Computed values

Pt2NiCuAl5 (P3m1) was studied in DFT (PBEsol), where its DOS within ~0.2 eV of EF equals 0.502 states/eV per atom.